## Au2GaSn2 [Cmc21], -2.4% uniaxial strain along [010]
HSE12s results
calculated band-gap energy: 0.00 eV

## tetragonal FePt4Ni4 [I4/mmm, No. 139]
vdW-DF2 results
calculated band-gap energy: 0.00 eV